DFT results

Compound, Space group, Functional, Result
La8InAl7O24, Pm-3m, r2SCAN, electric field gradient Vzz at La 2.65 ×10²¹ V/m²; electric field gradient asymmetry η at the lanthanum nucleus 0.00; La quadrupolar coupling magnitude 13.2 MHz; highest-frequency La NQR line 2.83 MHz; electric field gradient Vzz at In 0.00 ×10²¹ V/m²
Mg3B2O6, No. 167, r2SCAN, electric field gradient Vzz at Mg 0.87 ×10²¹ V/m²; electric field gradient asymmetry η at the magnesium nucleus 0.34; Mg quadrupolar coupling magnitude 4.21 MHz; highest-frequency Mg NQR line 1.24 MHz; electric field gradient Vzz at B 2.82 ×10²¹ V/m²; electric field gradient asymmetry η at the boron nucleus 0.00
AlGa2Ir2NiHf3, No. 38, r2SCAN, electric field gradient Vzz at Ni 3.79 ×10²¹ V/m²; electric field gradient asymmetry η at the nickel nucleus 0.44; Ni quadrupolar coupling magnitude 14.8 MHz; highest-frequency Ni NQR line 7.65 MHz; electric field gradient Vzz at Ga 4.42 ×10²¹ V/m²; electric field gradient asymmetry η at the gallium nucleus 0.65
Mn2GeTe4, Pnma, r2SCAN+rVV10, electric field gradient Vzz at Ge -0.59 ×10²¹ V/m²; electric field gradient asymmetry η at the germanium nucleus 0.02; Ge quadrupolar coupling magnitude 2.82 MHz; highest-frequency Ge NQR line 0.469 MHz
NbCuIn, I4mm, r2SCAN, electric field gradient Vzz at Nb 6.94 ×10²¹ V/m²; electric field gradient asymmetry η at the niobium nucleus 0.00; Nb quadrupolar coupling magnitude 53.7 MHz; highest-frequency Nb NQR line 8.95 MHz; electric field gradient Vzz at Cu -0.35 ×10²¹ V/m²; electric field gradient asymmetry η at the copper nucleus 0.00
Ruddlesden–Popper Nb2SrLi2O7, No. 139, r2SCAN, electric field gradient Vzz at Li 0.22 ×10²¹ V/m²; electric field gradient asymmetry η at the lithium nucleus 0.00; Li quadrupolar coupling magnitude 0.213 MHz; highest-frequency Li NQR line 0.107 MHz; electric field gradient Vzz at Sr 0.35 ×10²¹ V/m²; electric field gradient asymmetry η at the strontium nucleus 0.00
ordered Na0.75Li0.25I, No. 65, r2SCAN+rVV10, electric field gradient Vzz at Li 0.00 ×10²¹ V/m²
C18H12Br2, No. 14, r2SCAN+rVV10, electric field gradient Vzz at Br 72.4 ×10²¹ V/m²; electric field gradient asymmetry η at the bromine nucleus 0.10; Br quadrupolar coupling magnitude 541 MHz; highest-frequency Br NQR line 271 MHz
SnSb2Te3, No. 164, r2SCAN+rVV10, electric field gradient Vzz at Sn 0.47 ×10²¹ V/m²; electric field gradient asymmetry η at the tin nucleus 0.00
ScCaS2F, No. 129, r2SCAN, electric field gradient Vzz at Ca 0.84 ×10²¹ V/m²; electric field gradient asymmetry η at the calcium nucleus 0.00; Ca quadrupolar coupling magnitude 0.829 MHz; highest-frequency Ca NQR line 0.178 MHz; electric field gradient Vzz at Sc -5.50 ×10²¹ V/m²; electric field gradient asymmetry η at the scandium nucleus 0.00
GaLaSr, No. 62, r2SCAN, electric field gradient Vzz at Sr -1.48 ×10²¹ V/m²; electric field gradient asymmetry η at the strontium nucleus 0.64; Sr quadrupolar coupling magnitude 10.9 MHz; highest-frequency Sr NQR line 1.75 MHz; electric field gradient Vzz at La 7.56 ×10²¹ V/m²; electric field gradient asymmetry η at the lanthanum nucleus 0.24
MgNiTe2O6, No. 15, r2SCAN+U, electric field gradient Vzz at Mg -0.62 ×10²¹ V/m²; electric field gradient asymmetry η at the magnesium nucleus 0.57; Mg quadrupolar coupling magnitude 2.96 MHz; highest-frequency Mg NQR line 0.841 MHz; electric field gradient Vzz at Ni -0.70 ×10²¹ V/m²; electric field gradient asymmetry η at the nickel nucleus 0.06
TiK3F6, No. 2, r2SCAN+U, electric field gradient Vzz at Ti 7.80 ×10²¹ V/m²; electric field gradient asymmetry η at the titanium nucleus 0.22; Ti quadrupolar coupling magnitude 46.6 MHz; highest-frequency Ti NQR line 9.93 MHz
hexagonal YH3, No. 185, r2SCAN, electric field gradient Vzz at Y 3.65 ×10²¹ V/m²; electric field gradient asymmetry η at the yttrium nucleus 0.40
AgPt3, No. 166, r2SCAN, electric field gradient Vzz at Ag -4.57 ×10²¹ V/m²; electric field gradient asymmetry η at the silver nucleus 0.00
NaRbSiS3, No. 2, r2SCAN+rVV10, electric field gradient Vzz at Rb -2.40 ×10²¹ V/m²; electric field gradient asymmetry η at the rubidium nucleus 0.41; Rb quadrupolar coupling magnitude 7.76 MHz; highest-frequency Rb NQR line 3.99 MHz; electric field gradient Vzz at Na 0.29 ×10²¹ V/m²; electric field gradient asymmetry η at the sodium nucleus 0.90